First-principles data

Within DD-r2SCAN, the Ca_{Hf} defect in monoclinic hafnia (P2₁/c) (net magnetization 1 μB (q = -1), 0 μB (q = -2)) (remark: one charge is never the lowest (negative U); such values missed their lab check) is found to have a vertical emission energy for radiative capture of an electron by the defect in charge state -1 of 3.77 eV.